Simulation summary

Within r²SCAN, NiAs-type chromium monoselenide [P6$_{3}$/mmc] (remark: not the ground state) is found to have a length of lattice vector a of 3.779 angstrom, a cell length c of 6.226 angstrom, a crystal density of 5.649 g cm⁻³ and a mean nearest-neighbour (NN) spacing of 2.680 angstrom. In the lab, CrSe (P63/mmc) shows a = 3.67, c = 6.01 Å (B8) and a density of 6.1 g/cm³ (hexagonal, 298 K).
tetragonal Al$_{3}$NAs$_{2}$ [I$\bar{4}$m2] (-0.75% uniaxial strain along [110]) was studied in r²SCAN, where its length of lattice vector a equals 3.716 angstrom, its cell length c equals 15.35 angstrom, its crystal density equals 3.835 g cm⁻³, its mean nearest-neighbour (NN) spacing equals 2.211 angstrom, its smallest first-neighbour distance of aluminum equals 2.037 angstrom and its first-shell Al bond distance (max.) equals 2.386 angstrom.